Simulation summary

- NbHBr<sub>6</sub> (P-1, #2): r2SCAN+rVV10 average partial charge on niobium by Bader partitioning 2.15 e, average partial charge on hydrogen by Bader partitioning 0.28 e, average partial charge on bromine by Bader partitioning -0.41 e
- V5Ru6Rh (Immm): r2SCAN average partial charge on vanadium by Bader partitioning 1.15 e, average partial charge on ruthenium by Bader partitioning -0.86 e, average partial charge on rhodium by Bader partitioning -0.57 e